interstitial Na in amorphous Y$_2$Si$_2$O$_7$, q = +1, cell-to-cell mean; DFT-r2SCAN (remark: not checked against measurements; a learned potential made the glass; a lower path may be missing); barrier to diffuse 10 Å from its lowest-energy site: 2.66 eV
interstitial Mo in amorphous SiOCN containing 11% H, q = 0, cell-to-cell mean; HSE06 on r2SCAN geometries (remark: not checked against measurements; the glass is a bond-switching model; a lower path may be missing; an electronic state is unsure); barrier to diffuse 10 Å from its lowest-energy site: 2.93 eV
interstitial Ni in amorphous Si$_3$N$_4$, q = 0, cell-to-cell mean; PBEsol on r2SCAN geometries (remark: not checked against measurements; a learned potential made the glass; an electronic state is unsure; the guest binds to a flaw of the glass in some cells); barrier to diffuse 10 Å from its lowest-energy site: 2.26 eV
interstitial Ir in amorphous HfSiO$_4$, q = 0, cell-to-cell mean; r2SCAN+rVV10 on r2SCAN geometries (remark: not checked against measurements; a learned potential made the glass); barrier to diffuse 10 Å from its lowest-energy site: 2.26 eV
an extra K atom in amorphous Zr2Al2O7, charge +1, mean over cells; PBEsol on r2SCAN geometries (remark: not checked against measurements; a learned potential made the glass; a lower path may be missing); barrier to diffuse 10 Å from its lowest-energy site: 3.35 eV
an extra K atom in amorphous TiO2, charge +1, mean over cells; DD-PBE0 on r2SCAN geometries (remark: not checked against measurements; a learned potential made the glass; a lower path may be missing); barrier to diffuse 10 Å from its lowest-energy site: 3.33 eV
interstitial Mo in amorphous HfSiO$_4$, q = +2, cell-to-cell mean; DD-PBE0 on r2SCAN geometries (remark: not checked against measurements; a learned potential made the glass); barrier to diffuse 10 Å from its lowest-energy site: 2.54 eV
an extra Cd atom in amorphous SiO2, charge 0, mean over cells; DFT-r2SCAN (remark: not checked against measurements; a learned potential made the glass); barrier to diffuse 10 Å from its lowest-energy site: 1.41 eV
isolated Al atom dissolved in bond-switching-generated amorphous SiO$_2$ of standard density, q = +1, cell-to-cell mean; HSE06 on r2SCAN geometries (remark: not checked against measurements; the glass is a bond-switching model; a lower path may be missing); barrier to diffuse 10 Å from its lowest-energy site: 2.04 eV
an extra Mo atom in organosilicate glass (SiCOH) with one methyl group to each Si, charge 0, mean over cells; DD-PBE0 on r2SCAN geometries (remark: not checked against measurements; the glass is a bond-switching model; charge or spin leaves the guest in some cells; an electronic state is unsure; a lower path may be missing); barrier to diffuse 10 Å from its lowest-energy site: 3.00 eV
interstitial Li in amorphous ZnSnO$_3$, q = +1, cell-to-cell mean; DD-PBE0 on r2SCAN geometries (remark: not checked against measurements; a learned potential made the glass); barrier to diffuse 10 Å from its lowest-energy site: 1.58 eV
interstitial Be in amorphous Al$_2$O$_3$, q = +2, cell-to-cell mean; PBEsol on r2SCAN geometries (remark: not checked against measurements; a learned potential made the glass); barrier to diffuse 10 Å from its lowest-energy site: 2.39 eV
an extra Al atom in amorphous MgSiO3, charge +3, mean over cells; DFT-r2SCAN (remark: not checked against measurements; a learned potential made the glass; a lower path may be missing); barrier to diffuse 10 Å from its lowest-energy site: 4.05 eV
interstitial Ru in amorphous Ta$_2$O$_5$, q = +3, cell-to-cell mean; r2SCAN+rVV10 on r2SCAN geometries (remark: not checked against measurements; a learned potential made the glass; a lower path may be missing); barrier to diffuse 10 Å from its lowest-energy site: 2.41 eV
interstitial Ni in amorphous SiO$_2$, q = +1, cell-to-cell mean; r2SCAN+rVV10 on r2SCAN geometries (remark: the same calculation in r2SCAN missed its lab check; a learned potential made the glass); barrier to diffuse 10 Å from its lowest-energy site: 0.84 eV
an extra Bi atom in fluorosilicate glass (SiOF) with 7% F, charge 0, mean over cells; PBEsol on r2SCAN geometries (remark: not checked against measurements; the glass is a bond-switching model; charge or spin leaves the guest in some cells); barrier to diffuse 10 Å from its lowest-energy site: 1.70 eV
extra Ga atom in OSG (SiCOH) in which one quarter of the bridges are CH$_2$, q = +1, cell-to-cell mean; PBEsol on r2SCAN geometries (remark: not checked against measurements; the glass is a bond-switching model); barrier to diffuse 10 Å from its lowest-energy site: 0.60 eV
excess Zn atom dissolved in methylated organosilicate (SiCOH), one –CH3 per Si, q = 0, cell-to-cell mean; DFT-r2SCAN (remark: not checked against measurements; the glass is a bond-switching model; a lower path may be missing); barrier to diffuse 10 Å from its lowest-energy site: 1.30 eV
an extra Ru atom in silicon-rich hydrogenated amorphous silicon nitride (SiN:H) with 13% H, charge 0, mean over cells; DD-PBE0 on r2SCAN geometries (remark: not checked against measurements; the glass is a bond-switching model); barrier to diffuse 10 Å from its lowest-energy site: 4.26 eV
an extra Ca atom in hydrogenated amorphous silicon carbonitride (SiCN:H) with 39% H, charge 0, mean over cells; DD-PBE0 on r2SCAN geometries (remark: not checked against measurements; the glass is a bond-switching model; a lower path may be missing); barrier to diffuse 10 Å from its lowest-energy site: 2.70 eV
interstitial Na in OH-containing a-SiO$_2$ at one OH group per six Si, q = +1, cell-to-cell mean; HSE06 on r2SCAN geometries (remark: not checked against measurements; the glass is a bond-switching model); barrier to diffuse 10 Å from its lowest-energy site: 0.54 eV
interstitial Ca in amorphous Si$_4$O$_5$N$_2$, q = 0, cell-to-cell mean; DFT-r2SCAN (remark: not checked against measurements; a learned potential made the glass; a lower path may be missing); barrier to diffuse 10 Å from its lowest-energy site: 2.55 eV
interstitial metal atom, Cs, in organosilicate low-k dielectric (SiCOH) with [CH3]/[Si] = 2/3, q = +1, cell-to-cell mean; r2SCAN+rVV10 on r2SCAN geometries (remark: not checked against measurements; the glass is a bond-switching model); barrier to diffuse 10 Å from its lowest-energy site: 0.94 eV
a-C:H (36% H) containing one added In atom, q = +1, cell-to-cell mean; DD-PBE0 on r2SCAN geometries (remark: not checked against measurements; the glass is a bond-switching model); barrier to diffuse 10 Å from its lowest-energy site: 1.76 eV